Calculations on B6NP5 (Pmm2) (+3% biaxial strain in the (001) plane) with GFN1-xTB (tight binding) yield an electron effective mass m* of 0.99 m_0.
Calculations on ClCs2CuI5Mn (Fmm2) (spin spiral, turn angle 120°) with HSEsol yield a largest single-site spin moment (m_max) of 4.186 Bohr magnetons and an energy relative to the ferromagnetically initialized state of 5.182 meV per Mn atom.
Calculations on CoPdSi (P4/nmm) with SevenNet-0 (machine-learned potential) yield an isotropic shear modulus μ (Hill approximation) of 40.52 GPa, a VRH Young's modulus of 113.2 GPa, a stiffness matrix element C11 of 211.3 GPa, a stiffness matrix element C12 of 166.0 GPa, a stiffness matrix element C13 of 149.1 GPa and a stiffness matrix element C33 of 315.1 GPa.
Calculations on Al4LiMg (F-43m) with r²SCAN (remark: doubtful) yield an average DOS within approximately ±0.2 eV of the Fermi level of 0.550 states/eV per atom.
Calculations on antimony pentachloride (P2_1/c) (1 GPa) with r²SCAN+D3(BJ) yield a calculated lowest direct bandgap of 2.065 eV.
With LDA, we obtain for Ga4HgInSe8 (P-42m) an average DOS within approximately ±0.4 eV of the Fermi level of 0.270 states/eV per atom.
Calculations on Cl6SnZn (P312) with N12-SX yield a calculated lowest direct bandgap of 2.600 eV.
With LDA+U, we obtain for MgSnO3 (P4mm) an electron effective mass m* of 0.20 m_0.
With EV93, we obtain for Ga4Al3NSb6 (R3m) an average DOS within approximately ±0.4 eV of the Fermi level of 0.086 states/eV per atom.
Calculations on magnesium tetraboride (Pnma) (ε_biax = +2.4% in the (100) plane, all other strains zero) with HSE yield a calculated band gap of 0.66 eV.
Calculations on BaTa4S6 (P4/mmm) with vdW-DF3-opt2 yield a V/N of 19.6 Å³ per atom.
With r²SCAN, we obtain for vacancy-ordered double perovskite Br6Rb2Se (4 GPa) a V/N of 28.3 Å³ per atom.